Bi<sub>2</sub>Ag<sub>2</sub>RbNaK<sub>2</sub> in Pm, no. 6 by DFT-LDA => E<sub>mix</sub> (ref. K<sub>3</sub>RbAg<sub>2</sub>Bi<sub>2</sub> and Na<sub>3</sub>RbAg<sub>2</sub>Bi<sub>2</sub>, both Pm) 1.229 meV atom⁻¹